First-principles data

Calculations on Be_{Al} in tetragonal AlAsO4 (I-4) with the study of a defect (r2SCAN+rVV10, against HSE06's band edges, with one trapped carrier's self-interaction removed) yield a defect formation energy at mid-gap under the most favorable growth conditions of 1.21 eV.

With r2SCANh, we obtain for monoclinic CdCo7B16O32 (C2) a V/N of 8.0 Å³/atom.